Formula, Space group, Case, Method, Remark, Result
SnGe4Si, No. 44, P = 3 GPa, GFN1-xTB (tight binding), without LO-TO splitting, highest zone-center phonon 359 cm⁻¹
CaSnO3, Cmcm, -, DFT (LDA), -, formation energy -2.59 eV per atom
B4N3P, No. 6, -, PBEsol+D3(BJ), -, electron effective mass 0.43 electron masses
LiFeF6, R-3, +3.6% shear strain between [0001] and [11-20], hybrid DFT (HSE06), -, magnetic moment 0.38 μB per atom
Ti6Rh2Mn3Co, No. 107, -, DFT (PBEsol), -, longitudinal speed of sound in a polycrystal 6.521 km/s; transverse speed of sound in a polycrystal 3.365 km/s; elastic Debye temperature 474.7 K
LuMoO4Br, No. 2, "uniaxial [001] strain of +1.6%, laterally clamped", DFT (r2SCAN), without LO-TO splitting, highest zone-center phonon 953 cm⁻¹
PtCoO2, R-3m, +3% biaxial strain in the (10-10) plane, DFT (r2SCAN), -, volume 10.6 Å³ per atom
Hg3ZnSeS2Te, No. 8, -, TPSSh, doubtful: it includes the strain energy of another functional's geometry, energy of mixing from Hg3ZnS3Te and Hg3ZnSe3Te in the R3m structure 2.266 meV/atom
YInGa2N4, No. 82, -, hybrid DFT (HSE06), -, calculated band gap 2.42 eV
TaPt5, No. 12, -, hybrid DFT (HSE06), -, calculated band gap 0.00 eV
NbAsP, No. 12, +1.2% shear deformation between [001] and [010], DFT (r2SCAN), -, lowest optical phonon at the zone centre (negative if imaginary) 144.8 cm⁻¹
Al3As2P, No. 44, -, DFT (PBEsol), without LO-TO splitting, highest zone-center phonon 419 cm⁻¹
Heusler VRu2Si, -, P = 2.5 GPa, SevenNet-0 (machine-learned potential), not the ground state, volume 13.0 Å³ per atom
Pd5Ge, C2/m, -, PET-OMat-S (machine-learned potential), without LO-TO splitting, highest zone-center phonon 232 cm⁻¹
wurtzite ZnSe, P63mc, -1.5% biaxial strain in the (10-10) plane, PET-OMAD-S (machine-learned potential), -, "energy relative to the unstrained cell 3.645 meV/atom; mean in-plane stress, positive in tension -1.740 GPa"
Pt2AgAu, No. 10, -, hybrid DFT (HSE06), -, calculated band gap 0.00 eV